DFT results

Na2TlInS4 (P2/m), neutral Tl vacancy, 32-atom cell by N12 => net spin moment of the cell 3 μB, largest spin moment on one atom 0.250 μB
BaFeSi$_{3}$, (100) slab, about 8 Å thick (on the ordered crystal's own axes), with Co for the outermost Fe by vdW-DF-cx => work function 3.04 eV
In3Se4 (R-3m), Ta substituting for In (6-fold site), 8.33% Ta by BEEF-vdW => density of states within about 0.4 eV of the Fermi level 0.347 states/eV per atom
Mg2HfZn3, (101) film, about 12 Å thick ({310} on the underlying cubic axes), with Li for the outermost Mg by HSE12+SOC => calculated band gap 0.00 eV
ZrTi$_{3}$Ge$_{3}$Si$_{5}$ (P2) by GAM => density of states within about 0.4 eV of the Fermi level 0.371 states/eV per atom
InAu3Sn3 (R-3), (0001) surface, 11.9 Å film by DFT (r2SCAN) => work function 4.40 eV
RbInSeS (P2/m) by hybrid DFT (HSE06) => density 4.765 g/cm³, mean distance to the nearest neighbour 2.873 Å, lattice constant a 6.949 Å, lattice constant b 4.020 Å, lattice constant c 8.106 Å, β of the conventional cell 106.6 °
Sc$_{4}$CNS$_{2}$ (P2/m) by DFT (LDA) => calculated band gap 0.00 eV